## pristine W(110), surface W atom (bonded to 10 W, and to O and Mo of the adsorbate; level with the adsorbate-free surface's top heavy atom; one of 3 alike) beside the adsorbed product of the step MoO2Cl* → MoO2* + Cl* (earlier: MoO2Cl2 dissociates at its bond to Cl), coverage 0.88 per nm²
RPBE ΔSCF on r2SCAN+rVV10 geometries results
remark: its lab check passed, but had no case like this; the product may have lower forms
Fermi-referenced W 4f7/2 XPS binding energy calibrated to a single measured peak: 31.26 eV
W 4f7/2 relative binding energy (substrate line set to zero): -0.13 eV